{"compound": "cubic NaGd3F10", "space_group": "Fm-3m", "method": "PBE+U", "mean atomic volume [Å^3/atom]": 14.8}
{"compound": "tetragonal BaPbTi2O6", "space_group": "I4mm", "system": "+1% isotropic strain within the (110) plane", "method": "DFT (PBE)", "mean atomic volume [Å^3/atom]": 14.2}